First-principles data

| Crystal | Symmetry | Theory | States at the Fermi level [per eV per atom] |
|---|---|---|---|
| Ca2Au3In5 | Cmc21 | r²SCAN | 0.40 |
| Ba$_3$AgSb$_2$O$_9$ | #164 | r²SCAN | 0.079 |